Compound & Space group & System & Method & Result \\
\hline
Cu & Fm-3m, no. 225 & Mo impurity on the (111) surface, unreconstructed stepped (332) slab, type-B close-packed step edge with a triangular microfacet, terraces 11.7 Å across, terrace-adsorbed Mo in the fcc hollow position, 7.6 Å of step per adatom & DFT (PBEsol) & μ(Mo) 3.4 Bohr magnetons \\
Ag & Fm-3m, no. 225 & substitutional Mo on the Ag site at the (111) intrinsic stacking fault & DFT (r2SCAN) & magnetic moment of Mo at the site nearest the fault plane 2.97 Bohr magnetons; magnetic moment of Mo far from the fault 2.91 Bohr magnetons \\
Ti2AlN & P6_3/mmc, no. 194 & Mo diffusing interstitially & DFT (r2SCAN) & μ(Mo) in the lowest-energy state 0.0 Bohr magnetons; defect-induced volume change upon relaxation, lowest-energy state 13.5 Å³; nearest molybdenum-aluminum separation in the lowest-energy state 2.58 Å; nearest molybdenum-titanium separation in the lowest-energy state 2.78 Å \\
WSi2 & I4/mmm, no. 139 & Mo diffusing interstitially & DFT (r2SCAN) & μ(Mo) in the lowest-energy state 0.0 Bohr magnetons; defect-induced volume change upon relaxation, lowest-energy state 27.7 Å³; nearest molybdenum-silicon separation in the lowest-energy state 2.35 Å; nearest molybdenum-tungsten separation in the lowest-energy state 2.49 Å \\
Ru & P63/mmc & solute Mo on the (0001) surface, unreconstructed, with the B step (close-packed, with a triangular microfacet), on the vicinal (01-19) surface with terraces 10.5 Å wide on average, between A and B steps in turn, one Mo per 8.1 Å of step, with Mo in place of a step-edge Ru atom & r2SCAN+rVV10 on rescaled PBEsol geometries & μ(Mo) 0.0 Bohr magnetons \\
ZrB2 & P6/mmm, no. 191 & Mo diffusion by exchange with a vacancy, substitutional on the Zr site, paired with V_Zr & optB86b-vdW on r2SCAN geometries & Mo magnetic moment at the saddle point 0.07 Bohr magnetons \\
Ti5Si3 & P63/mcm & Mo migration by the interstitial mechanism & DFT (r2SCAN) & Mo magnetic moment at the saddle point 0.0 Bohr magnetons; saddle-point relaxation volume 16.8 Å³; shortest Mo-Ti interatomic distance at the saddle point 2.28 Å; shortest Mo-Si interatomic distance at the saddle point 2.90 Å \\